First-principles data

Calculations on a (010)-oriented monoclinic Sr$_{2}$AuCu surface [P2$_{1}$/m, #11] (slab thickness = 6.7 Å) with DFT (r2SCAN) yield a γ$_{surf}$ of 0.64 J/m2. With MACE-MPA-0 (machine-learned potential), we obtain for a (001)-oriented cubic BaPdGe surface [P2$_{1}$3, #198] (slab thickness = 6.7 Å) a γ$_{surf}$ of 0.71 J/m2. With PET-OMAD-S (machine-learned potential), we obtain for orthorhombic Ta$_{3}$WAl$_{12}$ [Immm, #71] an aggregate shear-wave velocity V$_{S}$ of 3.363 km/s and a Debye temperature Θ$_{D}$ from the average sound velocity of 447.1 K. Calculations on Re at the Au position in purple plague (AuAl$_{2}$) (1 out of 16) with DFT-PBEsol (remark: doubtful) yield a density of states N(E) averaged over approximately E$_{F}$ ± 0.4 eV of 0.376 states/eV per atom. Calculations on Hg at the In position in cubic double perovskite Cs$_{2}$KInCl$_{6}$ (1 out of 4) with rMS-RPBEl (remark: doubtful: it includes the strain energy of another functional's geometry) yield an energy of substitution of 3.95 eV. With hybrid DFT (HSE06), we obtain for a neutral missing Sn atom in tetragonal CaLa$_{2}$SnN [P4/mmm, #123] (30-atom supercell, referenced to the pure elements) (remark: doubtful: it includes the strain energy of another functional's geometry) a formation energy of 4.27 eV. With DFT (r2SCAN), we obtain for a (11$\bar{2}$0)-oriented hexagonal ScAuGa surface [P6$_{3}$/mmc, #194] (slab thickness = 8.8 Å) an average nearest-neighbour interatomic distance of 2.660 Å, a slab thickness between the outermost nuclei of 7.069 Å and a shortest nearest-neighbor distance of 2.502 Å. With r²SCAN+SOC, we obtain for a neutral missing Hf atom in hexagonal HfPdGe [P6$_{3}$mc, #186] (36-atom supercell, referenced to the pure elements) (remark: doubtful: it includes the strain energy of another functional's geometry) a formation energy of 3.08 eV. Calculations on Sb at the Se position in tetragonal PbSe$_{2}$ [I4/mcm, #140] (1 out of 16) with r²SCAN+SOC yield an energy of substitution of 0.84 eV. Calculations on a (010)-oriented monoclinic Mg$_{2}$GaGe surface [P2$_{1}$/m, #11] (slab thickness = 7.9 Å) with r²SCAN+SOC yield a density of states N(E) averaged over approximately E$_{F}$ ± 0.2 eV of 0.395 states/eV per atom. With mBJ, we obtain for S at the F position in rhombohedral LiF$_{2}$H [R$\bar{3}$m, #166] (1 out of 16) a theoretical largest energy gap near the Fermi level of 7.122 eV and a theoretical HOMO-LUMO gap of 0.000 eV. With DFT (LDA), we obtain for a neutral Ti antisite on the Ga site in tetragonal Ti$_{2}$Ni$_{2}$Ga [P4/mbm, #127] (30-atom supercell, referenced to the pure elements) (remark: doubtful: it includes the strain energy of another functional's geometry) a formation energy of 1.16 eV.